Calculated properties

Co(iPr-amd)2 adsorbed on Co/Si-terminated CoSi(100) precovered with 10.2 H per nm², 1.56 nm² cell, iPr-amd: N,N'-diisopropylacetamidinate by r2SCAN+rVV10//rev-vdW-DF2 (remark: the same calculation in rev-vdW-DF2 missed its lab check on clean surfaces; the energy of spin polarization is rev-vdW-DF2's; close to its periodic image, so may depend on the cell's size; the slab's lower magnetic state isn't used; may be bound too weakly, as this method favours another spin) → adsorption energy (negative values indicate binding) -1.81 eV, shift in adsorption energy vs. the clean surface (positive if weaker) 2.17 eV
clean anatase TiO₂(101), C atom (bonded to 3 H and Al; one of 2 alike) of intact adsorbed AlMe3, coverage 0.86 per nm² by r2SCAN+rVV10 → smallest bonded C–H distance 1.09 Å, longest C–H bond length 1.10 Å, d(C–Al) 1.95 Å, z coordinate relative to the highest non-hydrogen atom of the slab without adsorbate 2.7 Å